Calculated properties

Calculations on a surface Si atom (bonded to 3 Co and 2 Si, and to Co of the adsorbate; 0.1 Å below the adsorbate-free surface's top heavy atom) beside intact adsorbed Co(CO)3(NO) on CoSi2(111) (bare, Si-Co-Si termination) (areal coverage of 0.91 per square nanometer) with r²SCAN+rVV10 (remark: at best metastable, as a reacted form is lower) yield a shortest Si–Co bond length of 2.22 Å, a largest bond length d(Si–Co) of 2.25 Å, a Si-Si bond length (min) of 2.47 Å, a Si-Si bond length (max) of 2.60 Å and a length of the Si-Co bond to the adsorbed species of 2.35 Å.